r²SCAN run on triclinic InPSSe3 [#1] finished: theoretical band gap = 2.1 eV